{"formula": "Y8NiPd2", "sg": "C2/m", "xc": "r2SCAN", "energy of formation [eV/atom]": -0.35}
{"formula": "orthorhombic C12H12CoN10O2", "sg": "Aea2", "xc": "r2SCAN+rVV10", "energy of formation [eV/atom]": -0.08}
{"formula": "hexagonal NiLaAs", "sg": "P63/mmc", "xc": "r2SCAN", "energy of formation [eV/atom]": -1.18}
{"formula": "monoclinic C2H3O7PU", "sg": "P21/c", "xc": "r2SCAN+rVV10", "energy of formation [eV/atom]": -1.80}
{"formula": "monoclinic TiCsP2O7", "sg": "P21/c", "xc": "r2SCAN+U", "energy of formation [eV/atom]": -2.77}
{"formula": "CsCuSbSe3", "sg": "P21/m", "xc": "r2SCAN+rVV10", "energy of formation [eV/atom]": -0.59}
{"formula": "tetragonal Ga4Au3IrSr2", "sg": "P-4m2", "xc": "r2SCAN", "energy of formation [eV/atom]": -0.61}
{"formula": "orthorhombic CsVO6S", "sg": "Pbcm", "xc": "r2SCAN", "energy of formation [eV/atom]": -2.10}
{"formula": "monoclinic GaZn2La2", "sg": "C2/m", "xc": "r2SCAN", "energy of formation [eV/atom]": -0.46}
{"formula": "orthorhombic Rh5VTi6", "sg": "Immm", "xc": "r2SCAN", "energy of formation [eV/atom]": -0.73}
{"formula": "tetragonal CoHf4P", "sg": "P4/mcc", "xc": "r2SCAN", "energy of formation [eV/atom]": -0.61}
{"formula": "tetragonal Ba4SiSb4", "sg": "P42/nmc", "xc": "r2SCAN+rVV10", "energy of formation [eV/atom]": -1.05}